DFT results

Q: What does HSE12 give for Cd4HgSeTe4 (Imm2)?
A: The electron effective mass m* is 0.09 m_0.

Q: What does DFT (PBEsol) give for AlGa$_3$Ti$_2$O$_{10}$ (Cm)?
A: The electron effective mass m* is 1.60 m_0.

Q: What does DFT (PBEsol) give for Rb5K3Th2Se8 (P1)?
A: The electron effective mass m* is 0.43 m_0.

Q: What does DFT (r2SCAN) give for Sr$_6$SeTe$_5$ (C2/m) (remark: doubtful)?
A: The electron effective mass m* is 0.36 m_0.

Q: What does rev-vdW-DF2 give for HfSe2 (Pca21)?
A: The electron effective mass m* is 0.67 m_0.

Q: What does r2SCAN+D3(BJ)-ATM give for CuGa2PSeS (C2221)?
A: The electron effective mass m* is 0.14 m_0.

Task: estimate the MS0 result for Fr3KBr4 (Cmmm).
Answer: electron effective mass m* 0.37 m_0

Task: estimate the r2SCAN+D3(BJ) result for a sheet of SiBiTe3 (P-31m) (1 layer).
Answer: electron effective mass m* 0.15 m_0

Task: estimate the LDA+SOC result for a free-standing 2D crystal of YSiTe$_3$ (P$\bar{3}$1m) (2-layer stack).
Answer: electron effective mass m* 0.37 m_0

Q: What does r2SCAN+D3(BJ) give for ordered P$_2$Se$_{1.5}$S$_{1.5}$ (P2$_1$)?
A: The electron effective mass m* is 1.40 m_0.

Task: estimate the SCAN result for KNa$_2$YBr$_5$Cl (P1) (remark: doubtful).
Answer: electron effective mass m* 4.01 m_0

Q: What does rVV10 give for a free-standing 2D crystal of Mg$_2$MnCl$_6$ (C2/m) (2-layer stack)?
A: The electron effective mass m* is 1.76 m_0.

Task: estimate the LAK result for Cs4Sb2O5 (Cm).
Answer: electron effective mass m* 0.92 m_0

Task: estimate the MS1 result for InAl$_4$P$_4$As (Imm2) (remark: doubtful).
Answer: electron effective mass m* 0.39 m_0

Q: What does SOGGA give for As2OSeS (C2/m, #12)?
A: The electron effective mass m* is 0.37 m_0.

Q: What does r2SCAN+rVV10 give for a sheet of Sn2InSbTe5 (Cmc21) (1 layer)?
A: The electron effective mass m* is 0.43 m_0.

Q: What does r2SCAN+D3(BJ) give for MoWS$_2$Se$_2$ (P2/m) (remark: doubtful)?
A: The electron effective mass m* is 0.66 m_0.

Task: estimate the DFT (LDA) result for a sheet of As2O3 (C2) (2 layers).
Answer: electron effective mass m* 1.98 m_0

Task: estimate the hybrid DFT (HSE06) result for Mg$_6$SSe$_5$ (C2/m) (remark: doubtful).
Answer: electron effective mass m* 0.29 m_0

Q: What does DFT (LDA) give for TaMoReS6 (Cm)?
A: The electron effective mass m* is 0.88 m_0.

Task: estimate the DFT (PBEsol) result for Cd2Zn4STeSe4 (Cm, monoclinic).
Answer: electron effective mass m* 0.08 m_0

Task: estimate the DFT (r2SCAN) result for PbGe$_2$F$_6$ (C2/m).
Answer: electron effective mass m* 0.79 m_0

Q: What does r2SCAN+D4 give for SrCaHgP$_2$ (Cmc2$_1$)?
A: The electron effective mass m* is 0.18 m_0.

Q: What does DFT (r2SCAN) give for Cd$_2$ZrO$_4$ (P4$_3$22)?
A: The electron effective mass m* is 0.36 m_0.

Q: What does DFT (LDA) give for Cd3HgZn6S10 (Pm)?
A: The electron effective mass m* is 0.13 m_0.

Q: What does rVV10 give for a free-standing 2D crystal of Mg$_2$Ga$_2$S$_2$Se$_3$ (P$\bar{3}$m1) (thickness 1 layer)?
A: The electron effective mass m* is 0.13 m_0.

Q: What does SCAN give for a sheet of CuI (P-3m1) (3 layers)?
A: The electron effective mass m* is 0.28 m_0.

Q: What does DFT (PBEsol) give for Na$_2$ScSbSeS$_3$ (Pm)?
A: The electron effective mass m* is 0.73 m_0.

Q: What does sX-LDA give for Sc2Se3 (R-3m)?
A: The electron effective mass m* is 0.59 m_0.

Task: estimate the optB88-vdW result for RbGeF2Cl (P21/m).
Answer: electron effective mass m* 1.03 m_0

Q: What does DFT (r2SCAN) give for β-tridymite SiO2 (P63/mmc)?
A: The electron effective mass m* is 0.60 m_0.
Experimentally, SiO2 (amorphous) has an electron mass of 0.5 m_e (film, tunnelling effective mass, thermally grown thin oxide, Fowler-Nordheim tunnelling).

Task: estimate the HSE06+D3 result for ordered InTe$_{0.5}$Se$_{0.5}$ (P6$_3$mc).
Answer: electron effective mass m* 0.12 m_0